* Ti4ZnCoN2 [Amm2]: DFT-r2SCAN (remark: doubtful: the cell and its end members may not have kept one structure) E_mix (ref. Ti2ZnN and Ti2CoN, both Cmcm) -6.506 meV per atom